- rutile GeO2 [P42/mnm], Ag on Ge's site, charge -1, spin 1, about D2h symmetry, nucleus: Ge with 6 O at 1.84 to 1.92 Å, 3.44 Å from the atom with the most spin, mean of 4 alike: HSE06 quadrupole coupling eQVzz/h of ⁷³Ge 11.2 MHz, field-gradient asymmetry η 0.76, net spin on the atom (in its Voronoi cell) 0.001 electrons, net d spin on the atom (in its PAW sphere) 0.001 electrons